First-principles data

When a Ga atom (bonded to 4 O; 2.92 Å from the defect) at interstitial H (charge -1; as a hydroxyl; nearest metals Ga at 2.2 Å, Ga at 2.2 Å, Zn at 2.4 Å, Ga at 2.9 Å and Ga at 3.1 Å) in non-crystalline Ga-Zn oxide of metal composition Ga:Zn = 2:1 is calculated with r2SCAN meta-GGA (remark: not checked against measurements; a learned potential made the glass; metals trap two of the electrons; without the cell's charged background, about 0.2 eV higher per unit of positive charge; with the core hole its sign may differ), the initial-state Ga 1s binding-energy shift (relative to its element's mean in the defect-free film) is 0.02 eV and the initial-state Ga 1s binding-energy shift (relative to the same atom without the defect) is 0.00 eV.

When a Ga atom (bonded to 4 O; 2.22 Å from the defect) at interstitial H (charge -1; as a hydroxyl; nearest metals Ga at 2.2 Å, Ga at 2.4 Å, In at 2.7 Å, In at 3.0 Å and Ga at 3.2 Å) in non-crystalline In-Ga oxide of metal composition In:Ga = 1:5 is calculated with r2SCAN meta-GGA (remark: not checked against measurements; a learned potential made the glass; metals trap two of the electrons, and in HSE06 such forms are almost never as stable as charge +1; includes a lasting rearrangement of the glass; without the cell's charged background, about 0.2 eV higher per unit of positive charge; with the core hole its sign may differ), the initial-state Ga 1s binding-energy shift (relative to its element's mean in the defect-free film) is 0.19 eV and the initial-state Ga 1s binding-energy shift (relative to the same atom without the defect) is -0.16 eV.

We ran r2SCAN meta-GGA on a Ga atom (bonded to 5 O; 2.66 Å from the defect) at interstitial H (charge -1; as a hydroxyl; nearest metals Zn at 2.4 Å, Zn at 2.5 Å, Ga at 2.6 Å, Ga at 2.7 Å and Zn at 2.7 Å) in non-crystalline Ga-Zn oxide of metal composition Ga:Zn = 1:1 (remark: not checked against measurements; a learned potential made the glass; metals trap two of the electrons; includes a lasting rearrangement of the glass; without the cell's charged background, about 0.2 eV higher per unit of positive charge; with the core hole its sign may differ) and found that its initial-state Ga 1s binding-energy shift (relative to its element's mean in the defect-free film) is -0.33 eV and its initial-state Ga 1s binding-energy shift (relative to the same atom without the defect) is 0.14 eV.

When a Ga atom (bonded to 5 O; 3.25 Å from the defect) at an O vacancy holding one H (charge +1; as H on metal; the missing O was bonded to 1 Ga and 2 Zn; nearest metals Ga at 1.7 Å, Zn at 1.9 Å, Zn at 3.3 Å, Zn at 3.3 Å and Ga at 3.3 Å) in non-crystalline Ga-Zn oxide of metal composition Ga:Zn = 1:2 is calculated with r2SCAN meta-GGA (remark: not checked against measurements; a learned potential made the glass; without the cell's charged background, about 0.2 eV higher per unit of positive charge; with the core hole its sign may differ), the initial-state Ga 1s binding-energy shift (relative to its element's mean in the defect-free film) is 0.15 eV and the initial-state Ga 1s binding-energy shift (relative to the same atom without the defect) is 0.09 eV.

When a Ga atom (bonded to 4 O; 2.68 Å from the defect) at an O vacancy (charge +2; the missing O was bonded to 3 Ga; nearest metals Ga at 2.0 Å, Ga at 2.1 Å, Ga at 2.7 Å, Ga at 2.7 Å and Zn at 3.2 Å) in non-crystalline Ga-Zn oxide of metal composition Ga:Zn = 5:1 is calculated with r2SCAN meta-GGA (remark: not checked against measurements; a learned potential made the glass; without the cell's charged background, about 0.2 eV higher per unit of positive charge; with the core hole its sign may differ), the initial-state Ga 1s binding-energy shift (relative to its element's mean in the defect-free film) is 0.27 eV and the initial-state Ga 1s binding-energy shift (relative to the same atom without the defect) is 0.29 eV.

We ran r2SCAN meta-GGA on a Ga atom (with a share of the trapped electrons; neighbours O at 1.86, 1.87 and 1.96 Å; nearest metal Zn at 2.46 Å; 1.39 Å from the defect) at an O vacancy (charge 0; the missing O was bonded to 1 Ga and 3 Zn; nearest metals Ga at 1.4 Å, Zn at 1.7 Å, Zn at 1.8 Å, Zn at 2.5 Å and Zn at 3.5 Å) in amorphous oxide with a metal composition of In:Ga:Zn = 1:3:6 (remark: not checked against measurements; a learned potential made the glass; with the core hole its sign may differ) and found that its initial-state Ga 1s binding-energy shift (relative to its element's mean in the defect-free film) is -0.24 eV and its initial-state Ga 1s binding-energy shift (relative to the same atom without the defect) is -0.03 eV.

When a Ga atom (bonded to 4 O; 3.56 Å from the defect) at interstitial H (charge -1; as a hydroxyl; nearest metals In at 2.5 Å, Zn at 2.7 Å, Zn at 2.7 Å, In at 3.6 Å and Ga at 3.6 Å) in low-density amorphous structure of InGaZnO4 at 4.75 grams per cubic centimetre is calculated with r2SCAN meta-GGA (remark: not checked against measurements; a learned potential made the glass; metals trap two of the electrons, and in HSE06 such forms are almost never as stable as charge +1; without the cell's charged background, about 0.2 eV higher per unit of positive charge; with the core hole its sign may differ), the initial-state Ga 1s binding-energy shift (relative to its element's mean in the defect-free film) is -0.04 eV and the initial-state Ga 1s binding-energy shift (relative to the same atom without the defect) is -0.10 eV.

When a Ga atom (bonded to 5 O; 2.59 Å from the defect) at interstitial H (charge -1; as a hydroxyl; nearest metals Ga at 2.4 Å, Ga at 2.6 Å, Ga at 2.6 Å, In at 2.7 Å and In at 3.4 Å) in amorphous In-Ga oxide (In:Ga = 1:1) is calculated with r2SCAN meta-GGA (remark: not checked against measurements; a learned potential made the glass; metals trap two of the electrons, and in HSE06 such forms are almost never as stable as charge +1; without the cell's charged background, about 0.2 eV higher per unit of positive charge; with the core hole its sign may differ), the initial-state Ga 1s binding-energy shift (relative to its element's mean in the defect-free film) is 0.02 eV and the initial-state Ga 1s binding-energy shift (relative to the same atom without the defect) is -0.09 eV.

We ran r2SCAN meta-GGA on a Ga atom (bonded to 4 O; 3.54 Å from the defect) at an O vacancy holding one H (charge +1; as H on metal; the missing O was bonded to 3 Ga; nearest metals Ga at 1.6 Å, Ga at 2.8 Å, Ga at 2.9 Å, In at 3.1 Å and Ga at 3.5 Å) in amorphous In-Ga oxide (In:Ga = 1:2) (remark: not checked against measurements; a learned potential made the glass; without the cell's charged background, about 0.2 eV higher per unit of positive charge; with the core hole its sign may differ) and found that its initial-state Ga 1s binding-energy shift (relative to its element's mean in the defect-free film) is 0.17 eV and its initial-state Ga 1s binding-energy shift (relative to the same atom without the defect) is 0.02 eV.

We ran r2SCAN meta-GGA on a Ga atom (bonded to 4 O; 3.89 Å from the defect) at interstitial H (charge -1; as H on metal; nearest metals Ga at 1.5 Å, Ga at 2.5 Å, Ga at 2.8 Å, Ga at 3.0 Å and Ga at 3.2 Å) in amorphous Ga2O3 (remark: not checked against measurements; a learned potential made the glass; usually not the lowest form at this charge; includes a lasting rearrangement of the glass; without the cell's charged background, about 0.2 eV higher per unit of positive charge; with the core hole its sign may differ) and found that its initial-state Ga 1s binding-energy shift (relative to its element's mean in the defect-free film) is -0.13 eV and its initial-state Ga 1s binding-energy shift (relative to the same atom without the defect) is 0.10 eV.

We ran r2SCAN meta-GGA on a Ga atom (bonded to 4 O; to 5 O without the defect; 2.26 Å from the defect) at an O vacancy (charge +2; the missing O was bonded to 3 Ga; nearest metals Ga at 2.3 Å, Ga at 2.3 Å, Ga at 2.9 Å, Zn at 3.0 Å and Ga at 3.0 Å) in amorphous oxide with a metal composition of In:Ga:Zn = 1:4:1 (remark: not checked against measurements; a learned potential made the glass; includes a lasting rearrangement of the glass; without the cell's charged background, about 0.2 eV higher per unit of positive charge; with the core hole its sign may differ) and found that its initial-state Ga 1s binding-energy shift (relative to its element's mean in the defect-free film) is -0.06 eV and its initial-state Ga 1s binding-energy shift (relative to the same atom without the defect) is -0.02 eV.